α-AlF3(01-12) at its sixfold site, reaction Al* + 3 F* + 3 H2(g) → Al vacancy + AlH3(g) + 3 HF(g) at a top Al atom (originally bonded to 6 F), 1.92 nm² cell
functional: ωB97M-V//r2SCAN+rVV10
remark: r2SCAN+rVV10 missed its lab check on which materials etch
net reaction energy per atom removed: 10.57 eV

bulk GaF3 crystal (R-3c), etch reaction GaF3(s) + 3 CF3COOH(g) → Ga(CF3COO)3(g) + 3 HF(g)
functional: RPBE//r2SCAN+rVV10
remark: only r2SCAN+rVV10 has a lab check's verdict
net reaction energy per atom removed: 1.19 eV